DFT results

Compound & Symmetry & Case & Method & Remark & Result \\
\hline
Nd₃NS₃ & Pnma & (101) surface & r2SCAN & - & surface energy γ 0.62 J/m^2 \\
Ca4Zr3W4C8 & C2/m & - & r2SCAN & the magnetic order is undecided & total magnetic moment per atom 0.12 μ_B/atom \\
CaSnF₆ & R3̄ & (011̄2) surface, against: Si & HSE06, as a correction to r2SCAN+rVV10 & - & HSE06 ionization potential 11.74 eV; electron affinity χ calculated with HSE06 3.64 eV \\
K₂MnPt₉Si₅ & C2 & - & r2SCAN & - & highest magnetic moment on any atom 4.24 μ_B; magnetization 0.00 T; absolute value of the spin polarization at E_F 0.00 %; ferromagnetic stabilization energy relative to the lowest competing magnetic order -23 meV per magnetic atom \\
TiW₂Cr₂Co₅Ge₅ & Imm2 & - & r2SCAN & - & calculated density 9.08 g cm⁻³; E_hull (compound itself excluded from the hull) 81 meV per atom; cohesive energy (E_coh) 4.85 eV per atom; N(E_F) 0.12 per eV per atom \\
Sr₂Ce₂O₅ & Cmcm & - & r2SCAN & the magnetic order is undecided & total magnetic moment per atom 0.22 μ_B/atom \\
CaLaAlSiN4 & P21 & - & HSE06 & - & heat of formation -1.37 eV per atom \\
Na16Hg3Te8 & R3m & - & r2SCAN+rVV10 & - & rigidity modulus 9 GPa; elastic modulus 25 GPa \\
Ru2Al2Si & I4/mmm & (110) surface & r2SCAN & - & WF 4.74 eV \\
TiV₂C₃ & C2/m & - & r2SCAN & - & bulk modulus B_0 302 GPa \\
nickel bismuthide & Cmcm & - & r2SCAN & - & calculated density 11.90 g cm⁻³; E_hull (compound itself excluded from the hull) 139 meV per atom; cohesive energy (E_coh) 3.33 eV per atom; N(E_F) 0.62 per eV per atom \\
TiNi₂Si₂ & I4/mmm & (105) surface & r2SCAN & - & surface energy γ 1.90 J/m^2 \\
Ba₃Ag₂O₅ & Immm & - & r2SCAN & - & calculated density 6.68 g cm⁻³; E_hull (compound itself excluded from the hull) 5 meV per atom; cohesive energy (E_coh) 4.47 eV per atom; N(E_F) 0.18 per eV per atom \\
Rb3Ti8O8N4 & P-3m1 & - & r2SCAN & - & bulk modulus B_0 137 GPa \\
C₃AsN₃F₈ & C2/c & - & HSE06+D3 & - & calculated min. direct gap 6.27 eV; bandgap calculated with spin–orbit coupling (SOC) 6.27 eV; calculated density 2.51 g cm⁻³; E_hull (compound itself excluded from the hull) 139 meV per atom \\
lutetium tantalate & P2/c & - & HSE06 & - & total magnetic moment per atom 0.00 μ_B/atom \\